amorphous In-Ga-Zn oxide (In:Ga:Zn = 2:1:3), In atom (with a share of the trapped electrons; neighbours O at 2.18, 2.24, 2.30 and 2.30 Å; nearest metal Zn at 3.05 Å; 1.75 Å from the defect) at an O vacancy (charge 0; the missing O was bonded to 2 In and 1 Zn; nearest metals In at 1.7 Å, In at 2.2 Å, Zn at 2.4 Å, In at 3.0 Å and In at 3.1 Å) | r2SCAN ΔSCF (remark: not checked against measurements; a learned potential made the glass) | In 3d core-level binding energy shift relative to the In average in the defect-free film: -0.32 eV
a-In–Ga–Zn–O with cation ratio In:Ga:Zn = 3:2:1, In atom (neighbours O at 2.14, 2.18, 2.20, 2.21, 2.27 and 2.27 Å; nearest metal Ga at 2.99 Å), melt-quench model no. 7, without defects | LAK ΔSCF on r2SCAN geometries (remark: not checked against measurements; a learned potential made the glass) | In 3d core-level binding energy shift relative to the In average in the defect-free film: -0.24 eV
amorphous In-Ga-Zn oxide (In:Ga:Zn = 1:2:1), In atom (with a share of the trapped electrons; neighbours O at 2.08, 2.19, 2.31 and 2.38 Å; nearest metal Ga at 2.71 Å; 3.11 Å from the defect) at an O vacancy holding one H (charge -1; as H on metal; the missing O was bonded to 1 In and 2 Ga; nearest metals Ga at 1.9 Å, In at 2.0 Å, Ga at 2.5 Å, Zn at 2.7 Å and In at 3.1 Å) | LAK ΔSCF on r2SCAN geometries (remark: not checked against measurements; a learned potential made the glass; metals trap two of the electrons, and in HSE06 such forms are almost never as stable as charge +1; includes a lasting rearrangement of the glass; without the cell's charged background, about 0.2 eV higher per unit of positive charge) | In 3d core-level binding energy shift relative to the In average in the defect-free film: -0.31 eV
amorphous indium-gallium oxide (2:1 In:Ga), In atom (neighbours O at 2.04, 2.13, 2.24, 2.27 and 2.30 Å; H at 1.84 Å; nearest metal In at 3.18 Å; 1.84 Å from the defect) at interstitial H (charge -1; as H on metal; nearest metals In at 1.8 Å, In at 2.0 Å, Ga at 2.7 Å, In at 3.5 Å and In at 3.6 Å) | r2SCAN ΔSCF (remark: not checked against measurements; a learned potential made the glass; usually not the lowest form at this charge; includes a lasting rearrangement of the glass; without the cell's charged background, about 0.2 eV higher per unit of positive charge) | In 3d core-level binding energy shift relative to the In average in the defect-free film: -0.23 eV
a-In–Ga–Zn–O with cation ratio In:Ga:Zn = 5:1:6, In atom (with a share of the trapped electrons; neighbours O at 2.10, 2.42, 2.48, 2.49 and 2.56 Å; nearest metal Zn at 2.52 Å; 2.66 Å from the defect) at interstitial H (charge -1; as a hydroxyl; nearest metals Zn at 2.3 Å, Zn at 2.6 Å, In at 2.7 Å, In at 2.9 Å and In at 2.9 Å) | LAK ΔSCF on r2SCAN geometries (remark: not checked against measurements; a learned potential made the glass; it may ionize in a larger cell; metals trap two of the electrons, and in HSE06 such forms are almost never as stable as charge +1; includes a lasting rearrangement of the glass; without the cell's charged background, about 0.2 eV higher per unit of positive charge) | In 3d core-level binding energy shift relative to the In average in the defect-free film: -0.17 eV
amorphous In-Zn oxide (In:Zn = 1:1), In atom (neighbours O at 2.08, 2.17, 2.22, 2.34 and 2.36 Å; H at 1.83 Å; nearest metal Zn at 2.91 Å; 1.83 Å from the defect) at interstitial H (charge -1; as H on metal; nearest metals In at 1.8 Å, In at 1.9 Å, Zn at 2.9 Å, Zn at 3.0 Å and Zn at 3.2 Å) | r2SCAN ΔSCF (remark: not checked against measurements; a learned potential made the glass; usually not the lowest form at this charge; without the cell's charged background, about 0.2 eV higher per unit of positive charge) | In 3d core-level binding energy shift relative to the In average in the defect-free film: -0.22 eV
amorphous indium-gallium oxide (3:1 In:Ga), In atom (neighbours O at 2.05, 2.06, 2.11 and 2.23 Å; H at 2.10 Å; nearest metal In at 3.30 Å; 2.1 Å from the defect) at an O vacancy holding two H (charge +2; as one H on metal and a hydroxyl; the missing O was bonded to 4 In; nearest metals In at 2.2 Å, In at 2.2 Å, In at 2.2 Å, In at 2.7 Å and In at 3.8 Å) | HSE06 ΔSCF on r2SCAN geometries (remark: not checked against measurements; a learned potential made the glass; without the cell's charged background, about 0.2 eV higher per unit of positive charge) | In 3d core-level binding energy shift relative to the In average in the defect-free film: 0.62 eV
amorphous In-Zn oxide (In:Zn = 2:1), In atom (neighbours O at 2.08, 2.15, 2.19, 2.25 and 2.61 Å; H at 1.82 Å; nearest metal In at 3.04 Å; 1.82 Å from the defect) at interstitial H (charge -1; as H on metal; nearest metals In at 1.8 Å, In at 1.9 Å, Zn at 2.6 Å, In at 3.2 Å and Zn at 3.5 Å) | r2SCAN ΔSCF (remark: not checked against measurements; a learned potential made the glass; usually not the lowest form at this charge; without the cell's charged background, about 0.2 eV higher per unit of positive charge) | In 3d core-level binding energy shift relative to the In average in the defect-free film: 0.06 eV
a-In–Ga–Zn–O with cation ratio In:Ga:Zn = 3:1:1, In atom (neighbours O at 2.13, 2.13, 2.16, 2.20 and 2.31 Å; H at 2.02 Å; nearest metal Ga at 3.02 Å; 2.02 Å from the defect) at an O vacancy holding one H (charge -1; as H on metal; the missing O was bonded to 4 In; nearest metals In at 2.2 Å, In at 2.3 Å, In at 2.5 Å, In at 2.6 Å and Ga at 3.5 Å) | HSE06 ΔSCF on r2SCAN geometries (remark: not checked against measurements; a learned potential made the glass; it may ionize in a larger cell; metals trap two of the electrons, and in HSE06 such forms are almost never as stable as charge +1; without the cell's charged background, about 0.2 eV higher per unit of positive charge) | In 3d core-level binding energy shift relative to the In average in the defect-free film: 0.30 eV
amorphous In-Zn oxide (In:Zn = 1:3), In atom (neighbours O at 2.07, 2.22, 2.27, 2.27 and 2.37 Å; H at 1.73 Å; nearest metal Zn at 2.90 Å; 1.73 Å from the defect) at an O vacancy with one H 3.4 Å away (charge -1; as H on metal; the missing O was bonded to 3 In and 1 Zn; the metals nearest to the vacant site are In at 1.7 Å, Zn at 2.0 Å, Zn at 2.2 Å, Zn at 2.7 Å and Zn at 3.0 Å) | LAK ΔSCF on r2SCAN geometries (remark: not checked against measurements; a learned potential made the glass; it may ionize in a larger cell; metals trap two of the electrons, and in HSE06 such forms are almost never as stable as charge +1; without the cell's charged background, about 0.2 eV higher per unit of positive charge) | In 3d core-level binding energy shift relative to the In average in the defect-free film: -0.24 eV
a-In–Ga–Zn–O with cation ratio In:Ga:Zn = 1:4:1, In atom (with a share of the trapped electrons; neighbours O at 2.19 and 2.22 Å; nearest metal Ga at 3.28 Å; 2.49 Å from the defect) at an O vacancy holding one H (charge -1; as H on metal; the missing O was bonded to 1 In and 2 Ga; nearest metals Ga at 1.8 Å, Ga at 2.0 Å, In at 2.5 Å, Zn at 3.3 Å and Ga at 3.4 Å) | r2SCAN ΔSCF (remark: not checked against measurements; a learned potential made the glass; it may ionize in a larger cell; metals trap two of the electrons, and in HSE06 such forms are almost never as stable as charge +1; without the cell's charged background, about 0.2 eV higher per unit of positive charge) | In 3d core-level binding energy shift relative to the In average in the defect-free film: -1.07 eV
a-HfO<sub>2</sub>-coated a-In<sub>3</sub>GaZn<sub>2</sub>O<sub>8</sub>, In atom (bonded to 4 O at 2.06 to 2.35 Å and 1 In at 2.82 Å; 2.0 Å from the defect's centre; 3.8 Å into the amorphous In3GaZn2O8 from the interface) at an O vacancy (charge 0; 4.0 Å into the amorphous In3GaZn2O8 from the interface) in a stack | PBEsol ΔSCF on HSE06 geometries (remark: atoms' shifts narrowly missed their lab check; one small model of the interface; includes a wider rearrangement of the stack; atoms move off their sites; the defect has rebonded away from its first site) | In 3d binding energy shift relative to the average inside the defect-free amorphous In<sub>3</sub>GaZn<sub>2</sub>O<sub>8</sub>: -0.05 eV | In 3d ΔBE (initial-state part, ref. mean BE inside a-In<sub>3</sub>GaZn<sub>2</sub>O<sub>8</sub> without the defect): 0.36 eV | core-hole screening part of the indium 3d XPS peak shift from the mean position inside the defect-free amorphous In<sub>3</sub>GaZn<sub>2</sub>O<sub>8</sub> layer: -0.41 eV
amorphous In-Ga-Zn oxide (In:Ga:Zn = 2:1:2), In atom (with a share of the trapped electrons; neighbours O at 2.14, 2.15 and 2.35 Å; nearest metal Zn at 2.71 Å; 3.26 Å from the defect) at interstitial H (charge -1; as a hydroxyl; nearest metals Ga at 2.3 Å, Zn at 2.4 Å, In at 2.9 Å, Zn at 3.1 Å and In at 3.3 Å) | r2SCAN ΔSCF (remark: not checked against measurements; a learned potential made the glass; the structure isn't a minimum in HSE06; metals trap two of the electrons, and in HSE06 such forms are almost never as stable as charge +1; includes a lasting rearrangement of the glass; without the cell's charged background, about 0.2 eV higher per unit of positive charge) | In 3d core-level binding energy shift relative to the In average in the defect-free film: -0.31 eV
non-crystalline Al<sub>2</sub>O<sub>3</sub> on (001)-oriented In<sub>2</sub>O<sub>3</sub> in the bixbyite structure, In atom (bonded to 5 O at 2.14 to 2.33 Å and 1 In at 2.88 Å; 3.9 Å from the defect's centre; 1.3 Å into the bixbyite In2O3 from the interface) at an O vacancy with 2 N in place of 2 O beside it (charge +4; 0.9 Å into the amorphous Al2O3 from the interface) in a stack | HSE06 ΔSCF (remark: atoms' shifts narrowly missed their lab check; one small model of the interface; includes a wider rearrangement of the stack; atoms move off their sites) | core-level In 3d binding-energy shift (relative to the mean line inside the bixbyite In2O3 without the defect): 1.19 eV
a-HfO<sub>2</sub>-coated a-InGaZn<sub>4</sub>O<sub>7</sub>, added In atom (bonded to 5 O at 2.02 to 2.22 Å; 0.6 Å into the amorphous HfO2 from the interface) at In on Hf's site (charge +1; 0.6 Å into the amorphous HfO2 from the interface) in a stack | HSE06 ΔSCF (remark: atoms' shifts narrowly missed their lab check; one small model of the interface; includes a wider rearrangement of the stack; includes this model's interface dipole) | In 3d binding energy shift relative to the average inside the defect-free amorphous InGaZn<sub>4</sub>O<sub>7</sub>: -0.23 eV
a-In–Ga–Zn–O with cation ratio In:Ga:Zn = 2:3:1, In atom (neighbours O at 2.01, 2.05, 2.05 and 2.14 Å; nearest metal Ga at 3.25 Å; 2.36 Å from the defect) at an O vacancy (charge +2; the missing O was bonded to 3 In; nearest metals In at 2.2 Å, In at 2.4 Å, In at 2.7 Å, Ga at 2.8 Å and Zn at 3.3 Å) | LAK ΔSCF on r2SCAN geometries (remark: not checked against measurements; a learned potential made the glass; without the cell's charged background, about 0.2 eV higher per unit of positive charge) | In 3d core-level binding energy shift relative to the In average in the defect-free film: 0.23 eV